Computed values

compound; symmetry; system; method; remark; E_surf [J m⁻²]
tetragonal AlAu2Pd2; I4/mmm; (110) slab, 8.2 Å film; SevenNet-0 (machine-learned potential); -; 1.07
MnAgAl2; P4/mmm; (110) surface, 5.9 Å film; DFT (PBEsol); -; 1.63
Ti4IrAu; P4/mmm; (110) surface, 8.6 Å film; vdW-DF-C09; doubtful: it includes the strain energy of another functional's geometry; 2.56
tetragonal MoTa3W4; P4/mmm; (110) slab, 6.8 Å film; r2SCAN+SOC; doubtful: it includes the strain energy of another functional's geometry; 3.31
trigonal In3Ni2; P-3m1; (11-20) slab, 6.5 Å film; r2SCAN meta-GGA; -; 1.08
hexagonal CrRh5; P-62m; (10-10) slab, 16.0 Å film; HSE12s; doubtful: it includes the strain energy of another functional's geometry; 2.51
orthorhombic Ag2GeTe3; Cmc21; (010) slab, 11.4 Å film; DFT (PBEsol); -; 0.21
NbRuP; Pnma; (001) surface, 3.6 Å film; BEEF-vdW; doubtful: it includes the strain energy of another functional's geometry; 2.46
hexagonal S4Ta3; P63/m; (0001) slab, 6.6 Å film; N12; doubtful: it includes the strain energy of another functional's geometry; 0.97
tetragonal Co3Mn4Ni; P4/mmm; (110) slab, 10.0 Å film; HSE06 hybrid DFT; doubtful: it includes the strain energy of another functional's geometry; 1.32
Fe3B; Pnma; (010) surface, 9.8 Å film; r2SCAN meta-GGA; doubtful; 2.99
monoclinic Ba2Li3N4Nb; C2/c; (001) slab, 19.1 Å film; optB88-vdW; doubtful: it includes the strain energy of another functional's geometry; 1.09
rhombohedral CuIrS2; R-3m; (11-20) slab, 7.1 Å film; optB86b-vdW; doubtful: it includes the strain energy of another functional's geometry; 1.15
Ra2SrPo3; P-3m1; (10-10) surface, 17.4 Å film; HISS; doubtful: it includes the strain energy of another functional's geometry; 0.62
tetragonal Ag3CuLa4; P4/mmm; (110) slab, 13.1 Å film; DFT-LDA; doubtful: it includes the strain energy of another functional's geometry; 0.92
orthorhombic Po2Rb3Se2Ta; Fmm2; (110) slab, 17.0 Å film; HSE06 hybrid DFT; -; 0.14